| compound | symmetry | system | method | remark | result |
|---|---|---|---|---|---|
| W$_{2}$Mo$_{3}$S$_{9}$Se | Cm | 2D sheet, 2L | HISS+SOC | - | computed energy gap 1.71 eV |
| Pb$_{3}$Sn$_{2}$SeTe$_{4}$ | Cm | point defect $\mathrm{As_{Te}}$ (site 2 of 4), substitution level 1/12 | vdW-DF | doubtful: it includes the strain energy of another functional's geometry | substitutional energy 1.35 eV |
| YNi3Si3 | I4/mmm | Cu substituting for Ni (5-fold site), 1 in 12 | PBEsol | - | substitutional energy 1.01 eV |
| TiPtS$_{4}$ | P$\bar{3}$m1 | point defect $\mathrm{V_{S}}^{×}$ (site 1 of 4), 36-atom host supercell | rev-vdW-DF2 | - | computed energy gap between occupied and unoccupied states 0.000 eV |
| Cs$_{2}$PaF$_{7}$ | C2/c | point defect $\mathrm{Li_{i}}^{×}$, 40-atom host supercell | PBEsol | - | displacement d$_{max}$ of the most displaced host atom 0.589 Å |
| double perovskite CaHe$_{2}$ZrF$_{6}$ | - | (110) slab, slab thickness = 9.0 Å | HSE06 | - | computed energy gap 7.22 eV |
| MgHfAs2 | R-3m | (11-20) surface, 9.5 Å film | r2SCAN+D3(BJ) | - | workfunction 4.47 eV |
| Sc$_{2}$SbTe | R3m | - | MS0 | - | N(E) within ~0.2 eV of E$_{F}$ 0.644 states/eV per atom; ⟨v$_{F}$⟩ 3.110 10⁵ m/s |
| Hf$_{2}$TaS$_{4}$Se$_{2}$ | P$\bar{1}$ | - | r2SCAN | - | N(E) within ~0.4 eV of E$_{F}$ 0.289 states/eV per atom |
| ordered Mg$_{0.2}$Cd$_{0.8}$O | I4/m | (001) slab, slab thickness = 9.2 Å | HSE06 | - | surface energy per unit area 0.64 J/m^2 |
| Ta$_{6}$PdRhPt$_{4}$ | I4/mmm | - | LAK | doubtful: it includes the strain energy of another functional's geometry | heat of formation -0.52 eV/atom |
| HfV$_{2}$WN$_{2}$ | P4mm | - | r2SCAN | - | a-axis length 3.083 Å; length of lattice vector c 7.385 Å |